Formula, Case, Functional, Remark, Result
CuAu-I GaAlAs2, "Y_Al center, chemically ordered alloy", DD-RSH-CAM, -, distance between Y and its nearest neighbor As in the 0 charge state 2.72 angstrom; Y dopant offset from the lattice site at q = 0 0.03 angstrom
isolated C⁰–Zr⁰ atom pair, "lowest state found, referenced to the free atoms", scalar-relativistic MP2, not checked against measurements, interaction energy ΔE_int at 1 Å 34.99 eV; interaction energy ΔE_int at 1.1 Å 17.79 eV; interaction energy ΔE_int at 1.2 Å 7.684 eV; interaction energy ΔE_int at 1.3 Å 1.631 eV; interaction energy ΔE_int at 1.4 Å -1.992 eV; interaction energy ΔE_int at 1.5 Å -3.963 eV